DFT results

AgGaSeS (space group Cc) by DFT-r2SCAN (remark: signs depend on the cell's orientation) → Pockels coefficient (r51) 3.56 pm/V, Pockels coefficient (r42) -3.41 pm/V, Pockels coefficient (r13) 3.33 pm/V, Pockels coefficient (r23) -3.26 pm/V, Pockels coefficient (r53) 0.72 pm/V, Pockels coefficient (r31) 0.54 pm/V
InGeAsS (space group P3m1) by r2SCAN and r2SCAN+rVV10 (remark: signs depend on the cell's orientation) → Pockels coefficient (r33) -6.52 pm/V, Pockels coefficient (r51) -2.44 pm/V, Pockels coefficient (r13) -2.34 pm/V, Pockels coefficient (r22) -1.59 pm/V
Zr(H2PO4)(PO4)·2H2O (space group P21) by r2SCAN and r2SCAN+rVV10 (remark: signs depend on the cell's orientation) → Pockels coefficient (r63) -0.24 pm/V, Pockels coefficient (r41) -0.04 pm/V
ordered Cd₀.₈₇₅Zn₀.₁₂₅Te (space group F4̄3m) by r2SCAN and r2SCAN+rVV10 (remark: signs depend on the cell's orientation) → Pockels coefficient (r41) 5.30 pm/V
La₄Ga₆O₁₅ (space group Ima2) by DFT-r2SCAN (remark: signs depend on the cell's orientation) → Pockels coefficient (r42) -2.12 pm/V, Pockels coefficient (r51) 0.94 pm/V, Pockels coefficient (r13) -0.53 pm/V, Pockels coefficient (r23) -0.44 pm/V, Pockels coefficient (r33) 0.03 pm/V
Sr2MgBiSb (space group Cmc21) by r2SCAN and r2SCAN+rVV10 (remark: signs depend on the cell's orientation) → Pockels coefficient (r23) 1.38 pm/V, Pockels coefficient (r42) 0.79 pm/V, Pockels coefficient (r51) -0.58 pm/V, Pockels coefficient (r33) -0.56 pm/V, Pockels coefficient (r13) -0.04 pm/V
Cu2InBS4 (space group I-4) by DFT-r2SCAN (remark: signs depend on the cell's orientation) → Pockels coefficient (r51) 3.28 pm/V, Pockels coefficient (r13) 3.04 pm/V, Pockels coefficient (r41) 1.29 pm/V, Pockels coefficient (r63) 0.21 pm/V
cubic yttrium oxide fluoride (space group F4̄3m) by DFT-r2SCAN (remark: signs depend on the cell's orientation) → Pockels coefficient (r41) -6.70 pm/V
Na₃VO₃S (space group R3c) by DFT-r2SCAN (remark: signs depend on the cell's orientation) → Pockels coefficient (r13) 2.04 pm/V, Pockels coefficient (r51) 1.58 pm/V, Pockels coefficient (r33) -1.20 pm/V, Pockels coefficient (r22) 0.47 pm/V
Na2PdS2 (space group Cmc21) by DFT-r2SCAN (remark: signs depend on the cell's orientation) → Pockels coefficient (r51) -3.44 pm/V, Pockels coefficient (r33) 1.72 pm/V, Pockels coefficient (r13) -1.48 pm/V, Pockels coefficient (r23) -0.90 pm/V, Pockels coefficient (r42) 0.18 pm/V
LaYZn₂As₂O₂ (space group P4mm) by DFT-r2SCAN (remark: signs depend on the cell's orientation) → Pockels coefficient (r33) -1.70 pm/V, Pockels coefficient (r13) 0.75 pm/V, Pockels coefficient (r51) -0.10 pm/V
AgSiP (space group R3m) by DFT-r2SCAN (remark: signs depend on the cell's orientation) → Pockels coefficient (r33) 0.72 pm/V, Pockels coefficient (r13) 0.34 pm/V, Pockels coefficient (r22) -0.30 pm/V, Pockels coefficient (r51) -0.02 pm/V